First-principles data

With r²SCAN, we obtain for Sc3S in Cmcm a logarithmic volume derivative of the magnetic moment of 1.64 and a bulk modulus B of 73.4 GPa.
With r²SCAN+rVV10, we obtain for Sr3Ir in Cmcm a volume-normalised absorption cross-section of a small spherical particle in water over 400–700 nm of 27 μm²/μm³ and a volume-normalised absorption cross-section of a small spherical particle in water over 700–1350 nm of 8.0 μm²/μm³.